Simulation summary

LDA run on rutile TiO2 [P42/mnm] finished: lowest optical phonon at the zone centre (negative if imaginary) = 110.3 cm⁻¹, mean electronic relative permittivity = 8.029, long-wavelength refractive index (mean over directions) = 2.833; vs measured: electronic permittivity 7.37 (rutile, weighted mean over directions), refractive index 2.7 (rutile, pigment)
r2SCAN run on Zr2N2O [P21/m], +3% biaxial strain in the (001) plane finished: lowest optical phonon at the zone centre (negative if imaginary) = -43.76 cm⁻¹
PBEsol run on Ca2ZrGeO6 [Amm2] finished: lowest optical phonon at the zone centre (negative if imaginary) = 56.73 cm⁻¹
PET-MAD-S 1.6 (machine-learned potential) run on Zn5HgS3Te3 [P3m1] finished: lowest optical phonon at the zone centre (negative if imaginary) = 23.82 cm⁻¹
PBEsol run on MgGeN2 [P3m1], +3% [0001] uniaxial strain, lateral dimensions fixed finished: lowest optical phonon at the zone centre (negative if imaginary) = 153.5 cm⁻¹
r2SCAN run on ZnTe [P6_422], (0001) plane strained biaxially by +2.25% finished: lowest optical phonon at the zone centre (negative if imaginary) = 51.65 cm⁻¹
PBEsol run on NbNiAl2 [I-4m2] finished: lowest optical phonon at the zone centre (negative if imaginary) = 130.9 cm⁻¹
PET-OMAD-S (machine-learned potential) run on InGaBSb3 [P3m1] finished: lowest optical phonon at the zone centre (negative if imaginary) = 37.00 cm⁻¹
PET-OMat-S (machine-learned potential) run on InGa3AlP5 [R3m] finished: lowest optical phonon at the zone centre (negative if imaginary) = 47.21 cm⁻¹
PBEsol+D3 run on LaTeCl [P4/nmm] finished: lowest optical phonon at the zone centre (negative if imaginary) = 62.18 cm⁻¹
CHGNet 0.3.0 (machine-learned potential) run on Ga4As3P [Pmm2] finished: lowest optical phonon at the zone centre (negative if imaginary) = 38.60 cm⁻¹
rev-vdW-DF2 run on MoSSe [P-3m1] finished: lowest optical phonon at the zone centre (negative if imaginary) = 26.22 cm⁻¹
PBE run on Ca3PSb [Pmm2], (010) plane strained biaxially by -0.75% finished: lowest optical phonon at the zone centre (negative if imaginary) = 61.29 cm⁻¹
GFN1-xTB (tight binding) run on Ga2In3P3As2 [Imm2] finished: lowest optical phonon at the zone centre (negative if imaginary) = 35.30 cm⁻¹
MACE-MPA-0 (machine-learned potential) run on Co2Pd [P-3m1], -3% biaxial strain in the (0001) plane finished: lowest optical phonon at the zone centre (negative if imaginary) = 102.8 cm⁻¹
PBE+D3(BJ) run on PtSb2 [P-3m1] finished: lowest optical phonon at the zone centre (negative if imaginary) = 113.5 cm⁻¹